amorphous indium gallium zinc oxide with an atomic ratio of In:Ga:Zn = 4:2:3, Ga atom (bonded to 4 O and 1 H; to 5 O without the defect; 1.98 Å from the defect) at an O vacancy holding one H (charge +1; as H on metal; the missing O was bonded to 2 In and 2 Ga; nearest metals Ga at 1.8 Å, Ga at 2.1 Å, In at 2.5 Å, In at 2.5 Å and Zn at 3.2 Å) by DFT (r2SCAN) (remark: such values missed their lab check; a learned potential made the glass) => ⁷¹Ga quadrupolar coupling constant C_Q 21.8 MHz, asymmetry parameter η of the electric field gradient tensor 0.73
interstitial H near the a-SiO$_2$/a-InGaZnO$_4$ interface in structure model 2, 1.5 Å into the amorphous SiO2 from interface 1, bonded to 1 O at charge +1, bonded to 1 O at charge -1 by DFT (r2SCAN) (remark: one site in one model; one charge is only metastable; includes a wider rearrangement of the stack; the H stays a proton, with its electrons on the stack's own atoms; its depth differs with its charge; the same calculation in HSE06 missed its lab check) => thermodynamic transition level ε(+1/-1) relative to the valence band maximum of amorphous InGaZnO$_4$ 2.51 eV